Simulation summary

Within RPBE, HfGe₃O₈ (C2/m) (remark: doubtful: it includes the strain energy of another functional's geometry) is found to have a formation energy per atom of -1.81 eV/atom.
AgCu₂Al (F-43m) was studied in RPBE, where its DOS near EF (about ±0.2 eV) equals 0.264 states/eV per atom and its Fermi-surface average of vF equals 12.41 10⁵ m/s.
Within MACE-MPA-0 (machine-learned potential), TaNbP₂ (Imm2) (uniaxially strained by +1% along [010], zero transverse strain) is found to have an elastic strain energy of 1.734 meV per atom and a uniaxial stress (+ tensile, − compressive) of 3.540 GPa.
Within DFT-PBE, Mg₃CdS₃Se (Amm2) is found to have an arithmetic mean of the Voigt and Reuss shear moduli of 18.19 GPa, a modulus of elasticity (Hill average) of 48.85 GPa, a ν (Hill average) of 0.343, a polycrystalline longitudinal elastic wave velocity vl of 5.007 km s⁻¹ and a S-wave velocity of the polycrystalline material of 2.451 km s⁻¹.
Within DFT-PBE, a two-dimensional structure of chromium diselenide (+2% in-plane uniaxial strain perpendicular to the shortest lattice vector) is found to have a DOS near EF (about ±0.2 eV) of 0.777 states/eV per atom, a spin polarization ratio near the Fermi energy of 84.73 %, a largest atomic spin magnetic moment of 2.369 μB, an elastic strain energy of 2.136 meV per atom and a uniaxial stress (tension positive) of 0.947 N/m.
Within GFN1-xTB (tight binding), GeSi9C4 (Cm) is found to have a V/N of 15.5 Å³ per atom.
Within DFT-PBEsol, Mg₄GeSiO₈ (I-4) is found to have a formation energy per atom of -2.58 eV/atom.
YAl₇N₈ (P4/mmm) (under an applied pressure of 3 GPa) was studied in PET-OMAD-S (machine-learned potential), where its V/N equals 9.2 Å³ per atom.